Crystal, Case, Functional, Remark, Result
unsupported 8-cation-layer ZrO2 (-101) slab cleaved from the monoclinic P21/c phase, surface peroxide formed by adding 1 O to each face of the 35 Å² cell, r2SCAN+rVV10, not checked against measurements, "specific surface energy (mean of both faces, relative to the crystal and free O2 at 0 K) 1.73 J/m2; energy with respect to the bulk monoclinic (P21/c) phase and isolated O2 at 0 K 478.2 meV per cation; ΔE_rxn for bare film + O2 → surface peroxide, per O added (negative if exothermic) 0.173 eV; abs(E_vac(top face) − E_vac(bottom face)) 1.13 eV; ΔIP vs. bare film (bulk VBM reference, mean of both surfaces) 0.96 eV"
a free-standing (100) film of 6 cation layers cut from monoclinic (P21/c) Hf0.5Zr0.5O2, "Hf and Zr in alternate planes, at +3% biaxial strain, bare", PBEsol on r2SCAN+rVV10 geometries, not checked against measurements, "specific surface energy (mean of both faces, relative to the equally strained crystal) 1.58 J/m2; total energy referenced to the zero-strain bulk monoclinic phase (space group P21/c) 553.7 meV per cation; parent-crystal energy at the film's strain, referenced to the bulk monoclinic P21/c phase at zero strain 73.9 meV per cation; abs(E_vac(top face) − E_vac(bottom face)) 0.00 eV"
vacuum-separated HfO2 (110) slab containing 8 cation planes and constructed from the non-centrosymmetric orthorhombic structure (space group Pca2_1), "top and bottom surfaces each with 1 adsorbed H2O per 36 Å² cell, polar direction c", PBEsol on r2SCAN+rVV10 geometries, the same calculation in r2SCAN+rVV10 missed its lab check, "specific surface energy (mean of both faces, relative to the crystal and free H2O at 0 K) 0.76 J/m2; adsorption energy per H2O relative to the bare film (negative if favorable) -2.111 eV"